Crystal & Symmetry & System & Functional & Remark & Ionization potential [eV] \\
\hline
(100) TbFeO₃ surface & Pnma & outermost layer 2 O, subsurface Tb, from the bulk band edges & r²SCAN+U & 4f levels left out & 6.2 \\
GdTa3O9 & C2/m & (001) surface, ending in Gd over 2 O, from the bulk band edges & HSE06 hybrid DFT & - & 6.7 \\
(100) LiBa₂ReN₄ surface & P2₁/m & outermost layer 2 N, subsurface Ba, from the bulk band edges & HSE06 hybrid DFT & - & 4.9 \\
BaSbF5 & Pbcm & (100) surface, ending in 2 F over Sb, from the bulk band edges & HSE06 hybrid DFT & - & 7.9 \\
(110) Sr₂CaBN₃ surface & P4/mmm & outermost layer Sr₂CaBN₃, subsurface Sr₂CaBN₃, from the bulk band edges & HSE06 hybrid DFT & - & 2.6 \\
(201) SrCa₃Te₄ surface & Cmmm & outermost layer SrCa₃Te₄, subsurface SrCa₃Te₄, from the bulk band edges & r²SCAN+rVV10 & - & 4.7 \\
AgCuAl2S4 & I-42m & (103) surface, ending in half a plane of Ag over S, from the bulk band edges & r2SCAN meta-GGA & - & 5.4 \\
CdZn4Te4Se & Imm2 & (010) surface, ending in Zn over Te, Te, Zn and CdSe, from the bulk band edges & r²SCAN+rVV10 & - & 5.4 \\
(210) rock salt MnO surface & - & outermost layer MnO, subsurface MnO, from the bulk band edges & r²SCAN+U & - & 4.4 \\
(1̄12) TiSn₄O₁₀ surface & P1̄ & outermost layer 5 O, subsurface Ti₂Sn₈O₁₀, from the bulk band edges & HSE06 hybrid DFT & - & 9.0 \\
ternary skutterudite Rh2Ge3Se3 & R-3 & (11-20) surface, ending in Se over Ge, from the bulk band edges & HSE06 hybrid DFT & - & 4.9 \\
CdZnTe2 & P-4m2 & (001) surface, ending in half a plane of Zn over Te, from the bulk band edges & r²SCAN+rVV10 & - & 5.2 \\
(100) Na₂Pd(NO₃)₄ surface & P2₁/c & outermost layer O, subsurface O and N, from the bulk band edges & HSE06 hybrid DFT & - & 7.5 \\
K2Nb3O5Cl7 & C2/c & (100) surface, ending in K over 3 Cl, from the bulk band edges & r2SCAN meta-GGA & - & 7.3 \\
(100) Ba₂LaBiO₆ surface & C2/m & outermost layer O, subsurface 2 Ba, from the bulk band edges & HSE06 hybrid DFT & - & 5.1 \\
MgGa2V3O8 & C2/m & (100) surface, ending in V2O4 over Ga, from the bulk band edges & r2SCAN meta-GGA & - & 4.2 \\
(110) CuAlTeSe surface & I2₁2₁2₁ & outermost layer CuAlSe₂, subsurface CuAlTe₂, from the bulk band edges & r2SCAN meta-GGA & - & 5.2 \\
TiO(SO4) & C2/c & (021) surface, ending in O (out of TiO) over half a plane of O, S (out of O2S), 2 O, O, Ti, O, half a plane of O and S, from the bulk band edges & r2SCAN meta-GGA & - & 10.2 \\
(010) monoclinic Ba₂TiO₄ surface & - & outermost layer half a plane of Ba₂O₂, subsurface Ba, 2 O, Ti, O, O, Ti, 2 O, Ba and Ba₂O₂, from the bulk band edges & HSE06 hybrid DFT & - & 5.2 \\
(001) monoclinic LaTaO₄ surface & - & outermost layer O, subsurface La, from the bulk band edges & HSE06 hybrid DFT & - & 6.5 \\
(101) Ca₃Ga₂O₆ surface & I4/mmm & outermost layer GaO, subsurface O, from the bulk band edges & HSE06 hybrid DFT & - & 5.8 \\
NH4Ga(NH3)F4 & C2/m & (110) surface, ending in H over H and NH2, from the bulk band edges & r²SCAN+rVV10 & - & 7.2 \\
(120) Li₂MnSiO₄ surface & Pmn2₁ & outermost layer Li, subsurface MnO, O and LiO, from the bulk band edges & HSE06 hybrid DFT & - & 5.6 \\
(010) Sr₂C₃ surface & Fdd2 & outermost layer Sr, subsurface C, from the bulk band edges & r2SCAN meta-GGA & - & 2.2 \\
(101) CuBe₂GaS₄ surface & I4̄2m & outermost layer half a plane of Cu, subsurface S, from the bulk band edges & r2SCAN meta-GGA & - & 5.6 \\
(110) WSiO₅ surface & C2/c & outermost layer Si, subsurface 2 O, from the bulk band edges & HSE06 hybrid DFT & - & 9.2 \\
(101) orthorhombic FeSe₂ surface & - & outermost layer Se, subsurface Fe, from the bulk band edges & HSE06 hybrid DFT & - & 5.4 \\
(131) Mg₅NiO₆ surface & C2/m & outermost layer Mg₅NiO₆, subsurface Mg₅NiO₆, from the bulk band edges & r²SCAN+U & - & 5.2 \\
(101̄) Hf₃ZrO₈ surface & P1 & outermost layer 2 O, subsurface O and Zr, from the bulk band edges & r2SCAN meta-GGA & - & 6.3 \\
Bi2(SeO3)3 & P21/c & (100) surface, ending in O over Se, from the bulk band edges & HSE06 hybrid DFT & - & 7.4 \\
(001) ZnAs₂ surface & P2₁/c & outermost layer 2 As, subsurface ZnAs, from the bulk band edges & r2SCAN meta-GGA & - & 5.1 \\
(010) Mg₂OS surface & Pmmn & outermost layer Mg₂OS, subsurface Mg₂OS, from the bulk band edges & r2SCAN meta-GGA & - & 4.9 \\